Computed values

Formula; Symmetry; Case; measured; Method; Remark; Result
Ti4Pt4GeSi3; I-42m, no. 121; substitutional lead on the silicon site (Pb_Si) (site 2 of 2), 1 of 6 replaced; -; LAK; doubtful: it includes the strain energy of another functional's geometry; ΔE_sub 1.92 eV
Ir4Rh4Ni; I4/mmm, no. 139; -; -; r2SCAN meta-GGA; -; average DOS within approximately ±0.2 eV of the Fermi level 1.205 states/eV per atom
rock-salt SnSe; -; -; "a = 6.02 Å (cF8); SnSe (Pnma): density 6.179 g/cm³ (273 K)"; r2SCAN meta-GGA; -; "lattice parameter a 6.009 Å; density 6.052 g/cm³; average nearest-neighbor distance 3.005 Å; mean bond length at the Se site for 6-fold coordination 3.005 Å"
Pb3Sn3S4TeSe; Cm, no. 8; -; -; MS-B86bl; doubtful: it includes the strain energy of another functional's geometry; ΔHf -0.34 eV per atom